formula  space group  theory  result
ThB2C  R-3m  DFT (r2SCAN)  unscreened free-carrier plasma energy ħω_p 3.91 eV; minimum unscreened plasma energy over polarizations 3.47 eV; lowest plasmon energy 17.00 eV; solar absorptance at zero transmittance 52 %; fraction of daylight transmitted by a 10-nm-thick film 26 %; hyperbolic bandwidth 0.00 eV
GaPd6Sr2As  R-3m  DFT (r2SCAN)  real part of the dielectric function at 633 nm 1.2; ε_2 at 633 nm 16
Na2VF6  C2/m  r²SCAN+U  magnetisation μ_0M 0.10 T
La3Ni2Cu2Ge2Si2  Immm  DFT (r2SCAN)  PDOS(E_F) of lanthanum 5d orbitals per eV per atom of La 0.63; PDOS(E_F) of lanthanum 4f orbitals per eV per atom of La 0.078; PDOS(E_F) of nickel 3d orbitals per eV per atom of Ni 0.63; PDOS(E_F) of copper 3d orbitals per eV per atom of Cu 0.11; PDOS(E_F) of germanium 4s orbitals per eV per atom of Ge 0.014; PDOS(E_F) of germanium 4p orbitals per eV per atom of Ge 0.44